Computed values

PBEsol ΔSCF on r2SCAN+rVV10 geometries gives a Cl atom (bonded to Hf, and to Ti of the surface; one of 3 alike) of intact adsorbed HfCl4 on pristine anatase TiO2(101) (coverage 0.86 per nm²) (remark: not checked against measurements) a Cl 2p3/2 binding energy shift relative to Cl bonded to Hf in gas-phase HfCl4 of -2.28 eV.

PBEsol ΔSCF on r2SCAN+rVV10 geometries predicts that a Cl atom (bonded to Ta; Cl-Ta 2.33 Å) of intact adsorbed TaCl5 on amorphous Al2O3 with 7.2 F per nm² (coverage 0.90 per nm²) (remark: not checked against measurements; one small patch, and a learned potential made the glass; the surface is metastable, as it has a lower form; a bond of the surface opens) has a core-level Cl 2p3/2 binding-energy shift relative to Cl bonded to Ta in gaseous TaCl5, a mean over 5 such atoms of -1.22 eV.

HSE06 ΔSCF on r2SCAN+rVV10 geometries predicts that a Cl atom (bonded to Hf, and to Hf of the surface) of intact adsorbed HfCl4 on amorphous HfO2 with 6.7 F per nm² (coverage 0.84 per nm²) (remark: not checked against measurements; one small patch, and a learned potential made the glass; the surface is metastable, as it has a lower form; a bond of the surface opens) has a Cl 2p3/2 binding energy shift relative to Cl bonded to Hf in gas-phase HfCl4 of -1.91 eV.

HSE06 ΔSCF on r2SCAN+rVV10 geometries predicts that a Cl atom (bonded to Ge of the surface) of the adsorbed product of the step ZrCl4 → ZrCl3* + Cl* on adsorbate-free Ge(100) with buckled Ge-Ge dimers in a p(2×2) arrangement (coverage 0.78 per nm²) (remark: not checked against measurements; the product may have lower forms) has a Cl 2p3/2 binding energy shift relative to Cl bonded to Zr in gas-phase ZrCl4 of -3.02 eV.

HSE06 ΔSCF on r2SCAN+rVV10 geometries predicts that a Cl atom (in Cl3Si; bonded to Si, and to Zn of the surface; Cl-Si 2.10 Å, Cl-surface Zn 2.56 Å) of the adsorbed product of the step Si2Cl6 → SiCl3* + SiCl3* (SiCl3 = trichlorosilyl) on clean wz-ZnO(10-10) surface (coverage 0.75 per nm²) (remark: not checked against measurements; the product may have lower forms) has a Cl 2p3/2 binding energy shift relative to Cl bonded to Si in gas-phase Si2Cl6 of -0.69 eV.

r2SCAN ΔSCF on r2SCAN+rVV10 geometries predicts that a Cl atom (in Cl4W; bonded to W, and to 2 Cu of the surface) of the adsorbed product of the step WCl5 → WCl4* + Cl* on bare Cu(111) (coverage 1.14 per nm²) (remark: not checked against measurements; may be in another magnetic state; the product may have lower forms) has a Cl 2p3/2 BE shift (after adding the work function of the surface without adsorbates, reference: Cl attached to H in HCl vapor) of -4.33 eV, a Cl 2p3/2 BE shift, initial-state part (adsorbate-free surface WF added, reference: Cl bonded to H in gas-phase HCl) of 0.58 eV and a Cl 2p3/2 BE shift due to final-state effects, referenced to Cl bound to H in HCl vapor (WF of the adsorbate-free surface added to the BE) of -4.91 eV.

r2SCAN ΔSCF on r2SCAN+rVV10 geometries predicts that a Cl atom (bonded to B; accepting 2 H bonds from N; one of 3 alike) of intact adsorbed BCl3 on fully NH-covered TiN(111), with NH on the N sites that continue the bulk lattice (coverage 1.08 per nm²) (remark: not checked against measurements; an idealized termination) has a Cl 2p3/2 BE shift (after adding the work function of the surface without adsorbates, reference: Cl attached to B in BCl3 vapor) of -5.33 eV, a Cl 2p3/2 BE shift, initial-state part (adsorbate-free surface WF added, reference: Cl bonded to B in gas-phase BCl3) of -3.27 eV and a Cl 2p3/2 BE shift due to final-state effects, referenced to Cl bound to B in BCl3 vapor (WF of the adsorbate-free surface added to the BE) of -2.06 eV.

r2SCAN ΔSCF on r2SCAN+rVV10 geometries gives a Cl atom (bonded to In of the surface) of reacted Si2Cl6 (split into Cl5Si2 (on P) and Cl (on In)) on bare, unpassivated (110) InP (coverage 0.68 per nm²) (remark: not checked against measurements; other products may be lower) a Cl 2p3/2 binding energy shift relative to Cl bonded to Si in gas-phase Si2Cl6 of -3.83 eV, an initial-state component of the Cl 2p3/2 binding energy shift with respect to Cl bound to Si in gaseous Si2Cl6 of -1.94 eV and a final-state component ΔE_final of the Cl 2p3/2 shift from Cl bonded to Si in Si2Cl6 gas of -1.89 eV.

RPBE ΔSCF on r2SCAN+rVV10 geometries gives a Cl atom (in Cl3Mo; bonded to Mo) of reacted MoCl5 (split into Cl3Mo (on Si and Ti) and 2 × Cl (on Ti)) on bare TiSi2 (001) substrate (C54 phase) (coverage 0.64 per nm²) (remark: not checked against measurements; the thin slab distorts; the surface is metastable, as it has a lower form; may be in another magnetic state; other products may be lower) a Cl 2p3/2 BE shift (after adding the work function of the surface without adsorbates, reference: Cl attached to H in HCl vapor) of -6.32 eV.

r2SCAN ΔSCF on r2SCAN+rVV10 geometries gives a Cl atom (bonded to Mo, and to Si of the surface) of intact adsorbed MoOCl4 on H-terminated Si(100)-(2×1) (one H per dimer atom) (coverage 0.85 per nm²) (remark: not checked against measurements; partly dissociated, with a bond stretched by over 18%; at best metastable, as a reacted form is lower; a bond of the surface opens) a Cl 2p3/2 binding energy shift relative to Cl bonded to Mo in gas-phase MoOCl4 of -1.55 eV, an initial-state component of the Cl 2p3/2 binding energy shift with respect to Cl bound to Mo in gaseous MoOCl4 of -0.25 eV and a final-state component ΔE_final of the Cl 2p3/2 shift from Cl bonded to Mo in MoOCl4 gas of -1.30 eV.

PBEsol ΔSCF on r2SCAN+rVV10 geometries predicts that a Cl atom (bonded to Ta; Cl-Ta 2.32 Å; one of 4 alike) of intact adsorbed TaCl5 on α-cristobalite-type SiO2(101) with a surface fluorine concentration of 4.9 × 10¹⁸ atoms m⁻² (coverage 0.61 per nm²) (remark: not checked against measurements) has a core-level Cl 2p3/2 binding-energy shift relative to Cl bonded to Ta in gaseous TaCl5, a mean over 5 such atoms of -0.94 eV.

PBEsol ΔSCF on r2SCAN+rVV10 geometries gives a Cl atom (bonded to Ti; one of 2 alike) of intact adsorbed TiCl4 on AlN(0001), with three F for every four top Al atoms (coverage 1.00 per nm²) (remark: not checked against measurements; the slab has an unscreened polarization field; a bond of the surface opens) a Cl 2p3/2 binding energy shift relative to Cl bonded to Ti in gas-phase TiCl4 of -0.97 eV.

RPBE ΔSCF on r2SCAN+rVV10 geometries gives a Cl atom (bonded to Si) of intact adsorbed Si(nPr)Cl3 on uncovered (110) face of tungsten (coverage 0.88 per nm²) (remark: not checked against measurements; at best metastable, as a reacted form is lower; a charge-transfer final state, so the main line may lie higher) a core-level Cl 2p3/2 binding-energy shift (relative to Cl bonded to Si in gaseous Si(nPr)Cl3, after adding the adsorbate-free surface's work function) of -0.76 eV.

PBEsol ΔSCF on r2SCAN+rVV10 geometries predicts that a Cl atom (in CH3ClSi; bonded to Si, and to Ru of the surface) of reacted SiMeCl3 (split into CH3ClSi (on O and Ru) and 2 × Cl (on Ru)) on Ru(0001) slab with an ordered (2×2) overlayer of O adatoms in threefold hcp positions (¼ monolayer) (coverage 0.99 per nm²) (remark: not checked against measurements; other products may be lower) has a core-level Cl 2p3/2 binding-energy shift (relative to Cl bonded to Si in gaseous SiMeCl3, after adding the adsorbate-free surface's work function) of -2.16 eV.